First-principles data

According to transition-state theory on rev-vdW-DF2//r2SCAN+rVV10, the reaction O-GeH3* + H2O → O-GeH2(OH)* + H2 (co-reactant's ligand exchange; following O-H* + Ge2H6 → O-GeH3* + GeH4; the grafted Ge is bonded to one O of the surface; GeH3 = germyl) on α-cristobalite SiO2(101) with 4.9 single silanols per nm² (1.63 nm² cell) (remark: r2SCAN+rVV10 missed its lab check on barriers) has a base-10 logarithm of the forward reaction rate constant (s⁻¹) from the adsorbed complex at 300 °C of -3.4 and a base-10 logarithm of the forward reaction rate constant (s⁻¹) from the adsorbed complex at 400 °C of -1.5.
At the harmonic transition-state theory on optB88-vdW//rev-vdW-DF2 level, conversion of surface-bound cyclo[C(O)CHCH2CHCHCHCHCH] to cyclo[C(O)CCH2CHCHCHCHCH] by O adatoms, with OH* as co-product, on Rh(100) (remark: the same calculation in rev-vdW-DF2 missed its lab check on barriers) shows a log10 k_fwd (s⁻¹ per site, unit coverages) at 200 °C of 2.7, a log10 k_fwd (s⁻¹ per site, unit coverages) at 300 °C of 4.4, a log10 k_fwd (s⁻¹ per site, unit coverages) at 400 °C of 5.6 and a log10 of the reverse rate coefficient in s⁻¹ per surface site at 300 °C, for unit coverages of the reacting species of 8.8.
At the r2SCAN+rVV10 level, a loss peak (mostly the O-H stretch of OH bonded to two Al; the lower in wavenumber of 2 such) in the infrared difference spectrum (after less before, reacting groups only, field normal to the surface, 20 cm-1 line width) of the step O-H* + SiPh(OMe)3 → O-SiPh(OMe)2* + MeOH on hydroxylated (0001) surface of α-Al2O3 at a bridging OH coverage of 15.3 nm⁻² (in-plane cell area of 1.4 nm²) (remark: such values missed their lab check in r2SCAN+rVV10; the product may have lower forms) shows an ω_harm of 3819 cm^-1.
At the rev-vdW-DF2 level, a bilayer of GaSe-type GaInSe2 (Se-In-Ga-Se from the bottom) on SnSe2 sliding from AbC AbbA to AbC BccB stacking (sites labeled bottom to top, uppercase for anions and lowercase for cations, strained to the same lattice parameter) (remark: not checked against measurements) shows a lattice constant of 3.871 Å, a change in the vacuum-to-vacuum electric potential difference, top minus bottom of -9.6 mV and a switchable out-of-plane polarization P_2D (half the absolute change in dipole per area) of 0.042 pC/m.
At the r2SCAN + one-dimensional multiphonon theory with HSE06 coupling level, F_i-Sn_Si in c-Si (net magnetization 1 μB (q = 0), 0 μB (q = -1), metastable geometry for q = 0) (remark: one charge is never the lowest (negative U); other routes probably dominate; such values missed their lab check badly, and real capture can be far faster) shows a direct multiphonon electron capture cross-section at 300 K, charge state 0 of 1.5e-20 cm².
According to r2SCAN on r2SCAN+rVV10 geometries, a free-standing (101) film of 6 cation layers cut from tetragonal (P42/nmc) Hf0.5Zr0.5O2 (indexed on a 3.6 × 3.6 × 5.2 Å cell, Hf and Zr in alternate planes, bare, doped with 1 Be for Hf and 1 O vacancy per 45 Å² cell, dopants in the second cation layer) (remark: not checked against measurements; the doped film is only metastable) has a Be solution energy with wurtzite BeO as the Be source and monoclinic HfO2 as the sink of 1.425 eV per Be and a doping-induced change in the vacuum level difference (dopant-side surface minus opposite surface) of -0.87 eV.
According to binary-encounter-Bethe (BEB) theory on Hartree-Fock orbitals with an ωB97M-V threshold, gaseous YH(OiPr)2 (name: hydridodiisopropoxoyttrium) (remark: not checked against measurements) has a total ionisation cross section σ_ion for 10 eV electrons of 0.284 Å², a total ionisation cross section σ_ion for 12 eV electrons of 0.978 Å², a total ionisation cross section σ_ion for 15 eV electrons of 2.94 Å², a total ionisation cross section σ_ion for 20 eV electrons of 7.86 Å², a total ionisation cross section σ_ion for 30 eV electrons of 15.2 Å² and a total ionisation cross section σ_ion for 50 eV electrons of 21.5 Å².
At the r2SCAN+rVV10 level, a wurtzite-phase Al0.67Sc0.33N (0001) layer between two grounded Ti-terminated TiN (111) contacts (8 cation planes thick, ordered alloy with zigzag chains of the rarer cation, rock-salt TiN strained to fit the film, single domain, with In in place of all the outermost cations at its top interface, polarized toward the top interface, at the interface that the polarization points toward) (remark: not checked against measurements; the electrode is strained by up to 5.6%; an interface reacted; the film reconstructed here) shows an interface distance d from the film's terminal cations to the electrode's first atomic layer of 2.83 Å, an electrode rumpling (first atomic layer) of 0.07 Å, an area-normalized Bader charge of the adjacent half-electrode of 12.22 e/nm², an average Bader charge of the film's outermost N atoms of -1.58 e and a maximum vertical offset Δz of the film's N from its outermost cations (positive toward the electrode) of 1.70 Å.